Calculated properties

substitutional In on the Si site at the TiSi(001)/Si(111) interface (1.95×10¹⁴ per cm²) was studied in HSE06 hybrid DFT (remark: a nearly equal site gives another shift; the contact is strongly strained; an idealized interface; the same calculation in r2SCAN failed its lab check), where its dopant segregation energy (interface minus Si bulk) equals -1.03 eV, its interface segregation energy with respect to a bulk-like site in TiSi equals -1.00 eV and its E(impurity in TiSi) − E(impurity in Si) equals -0.04 eV. Within HSE06 hybrid DFT, Sn in place of Si at the interface of NiSi2(111) on Si(111), type A (1.95×10¹⁴ per cm²) (remark: an idealized interface; the same calculation in r2SCAN failed its lab check) is found to have a dopant segregation energy (interface minus Si bulk) of -0.22 eV, an interface segregation energy with respect to a bulk-like site in NiSi2 of -0.68 eV, an E(impurity in NiSi2) − E(impurity in Si) of 0.46 eV and a dopant-induced shift of the electron Schottky barrier of -0.10 eV. Within r2SCAN meta-GGA, Er in place of Co at the interface of CoSi2(001) on Si(001), sevenfold (0.84×10¹⁴ per cm²) (remark: another sort of site lies lower; the contact is strongly strained; an idealized interface; this method failed its lab check) is found to have an interface segregation energy with respect to a bulk-like site in CoSi2 of -4.50 eV. B in place of Si at the interface of Ti3SiC2(0001) on 4H-SiC(0001) (3.05×10¹⁴ per cm²) was studied in r2SCAN meta-GGA (remark: the reference site may not be converged; a lone dopant may differ; an idealized interface; this method failed its lab check on Si and Ge), where its E_interface − E_bulk(4H-SiC) of the dopant equals -1.82 eV, its interface segregation energy with respect to a bulk-like site in Ti3SiC2 equals -1.11 eV and its E_seg(from bulk 4H-SiC) − E_seg(from bulk Ti3SiC2) equals -0.72 eV. S substituting for P at the TiN(001)/InP(001) interface (1.43×10¹⁴ per cm²) was studied in r2SCAN meta-GGA (remark: the reference site may not be converged; an idealized interface; this method failed its lab check on Si and Ge), where its interface segregation energy with respect to a bulk-like site in InP equals -1.35 eV. Within r2SCAN meta-GGA, substitutional P on the Si site at the TaSi2(10-10)/Si(001) interface (0.56×10¹⁴ per cm²) (remark: the contact is strongly strained; the reference site may not be converged; an idealized interface; this method failed its lab check) is found to have a dopant segregation energy (interface minus Si bulk) of -0.84 eV and an interface segregation energy with respect to a bulk-like site in TaSi2 of -0.51 eV. Within r2SCAN meta-GGA, substitutional C on the Si site at the WSi2(110)/Si(111) interface (0.49×10¹⁴ per cm²) (remark: the contact is strongly strained; an idealized interface; this method failed its lab check) is found to have a dopant segregation energy (interface minus Si bulk) of -0.86 eV and an interface segregation energy with respect to a bulk-like site in WSi2 of -3.02 eV. substitutional Al on the Si site at the Ti5Si3(0001)/Si(111) interface (0.49×10¹⁴ per cm²) was studied in r2SCAN meta-GGA (remark: another sort of site lies lower; the contact is strongly strained; an idealized interface; this method failed its lab check), where its dopant segregation energy (interface minus Si bulk) equals -1.11 eV and its interface segregation energy with respect to a bulk-like site in Ti5Si3 equals -1.23 eV.